{"compound": "tetragonal MnPd intermetallic", "space_group": "P4/mmm", "system": "under biaxial strain of +3% in the (001) plane", "method": "EV93", "remark": "not the ground state", "magnetic moment [μB/atom]": 2.23}
{"compound": "triclinic AgSb₂Br₁₂", "space_group": "P1̄", "system": "under biaxial strain of +1.2% in the (001) plane", "method": "HISS", "computed band gap [eV]": 0.00}
{"compound": "tetragonal BaIrPb intermetallic", "space_group": "P4/nmm", "method": "DFT-LDA", "near-Fermi-level density of states (DOS, window half-width ≈ 0.2 eV) [states/eV per atom]": 0.674}
{"compound": "trigonal Ba₃OS₂", "space_group": "P3̄m1", "system": "P3m1-type order, 17% pairs of dissimilar atoms", "method": "PBEsol+D3", "remark": "doubtful: it includes the strain energy of another functional's geometry", "formation energy [eV/atom]": -2.46}
{"compound": "cubic Be₃HgS₄ (beryllium mercury sulfide)", "space_group": "P4̄3m", "method": "PET-OMat-S (machine-learned potential)", "remark": "without LO-TO splitting", "maximum zone-center phonon frequency (no LO-TO splitting) [cm⁻¹]": 539}
{"compound": "rhombohedral Ti₅C₃P₂", "space_group": "R3̄m", "method": "HSE06 hybrid DFT", "V/N [Å3/atom]": 11.9}
{"compound": "rhombohedral PdCu₂Zn₂ intermetallic", "space_group": "R3̄m", "method": "HSE03", "near-Fermi-level density of states (DOS, window half-width ≈ 0.2 eV) [states/eV per atom]": 0.205}
{"compound": "tetragonal PdPtAgZn intermetallic", "space_group": "I4/mmm", "method": "GGA-PBEsol", "compression modulus [GPa]": 176}